First-principles data

With PBEsol, we obtain for the point defect In_Hg (site 2 of 2) in SnHg3Se4 (I-42m, No. 121) (1 in 12) a substitution energy of -0.17 eV.
With r2SCAN+D3(BJ)-ATM, we obtain for the point defect Sc_Sn in ilmenite-type CaSnO3 (1 in 8) a substitution energy of -2.19 eV.
Calculations on the point defect Ta_Nb in HfNb2Mo3 (P4/mmm, No. 123) (1 in 8) with r²SCAN yield a substitution energy of -0.10 eV.
With MACE-MPA-0 (machine-learned potential), we obtain for the point defect Cl_Se in a sheet of PtSSe (1 in 12) a substitution energy of 0.12 eV.